Calculated properties

Task: estimate the PBEsol+D3(BJ) result for the RbCaBrI2 (0 1 0) surface (#11) (d_slab = 9.2 Å).
Answer: CBM depth below vacuum 2.26 eV

Task: estimate the r²SCAN result for the (100) surface of YSc2N3 (Cmcm) (17.1 Å film).
Answer: valence band maximum below the vacuum level 3.46 eV

Task: estimate the MACE-MPA-0 (machine-learned potential) result for Ti6AlSnC2 (#225).
Answer: transverse elastic wave velocity in the polycrystal 3.900 km s⁻¹ and Debye temperature from elastic constants 528.2 K

Q: What does HSE03 give for the Hg2ZnSeTe2 (0 1 0) surface (#8) (d_slab = 8.8 Å)?
A: The CBM depth below vacuum is 4.07 eV.